Computed values

compound	functional	reacting Re-F bond length in reactant 1 [Å]	Mayer bond order in reactant 1 of the Re–F bond involved in the reaction	Hirshfeld partial charge on the Re atom of the first reactant [e]	r(H-Cl) for the reacting bond of reactant 2 [Å]	MBO of the reacting H–Cl bond in reactant 2
the gas-phase protolysis ReF6 + HCl → ReClF5 + HF	ωB97X-D3(BJ)	1.82	1.07	0.92	1.28	0.99